Simulation summary

interstitially incorporated K in amorphous W39Si23N38, largest interstitial voids as initial sites, relaxed, arithmetic mean over sites by r2SCAN (remark: a learned potential made the glass) → K Bader charge at the local minimum 0.71 e, Bader atomic volume of K in the relaxed resting position 14.9 Å3, magnetic moment on K at its relaxed site 0 μB, d_min(K–X) at rest, X = any neighbouring atom 2.43 angstrom
Ta2N [P-31m], K dopant on a Ta site by r2SCAN → net Bader charge of potassium 0.50 e, magnetic moment on the K atom 0 μB, relaxation volume 7.2 Å3, nearest K–N separation 2.32 angstrom, nearest K–Ta separation 2.98 angstrom
TiSi2 [Fddd], K dopant on a Si site by r2SCAN → net Bader charge of potassium 0.45 e, magnetic moment on the K atom 0 μB, relaxation volume 15.3 Å3, nearest K–Ti separation 2.66 angstrom, nearest K–Si separation 2.80 angstrom
interstitially incorporated K in amorphous Ru50Ti50, largest interstitial voids as initial sites, relaxed, arithmetic mean over sites by r2SCAN (remark: a learned potential made the glass) → K Bader charge at the local minimum 0.50 e, Bader atomic volume of K in the relaxed resting position 14.8 Å3, magnetic moment on K at its relaxed site 0 μB, d_min(K–X) at rest, X = any neighbouring atom 2.64 angstrom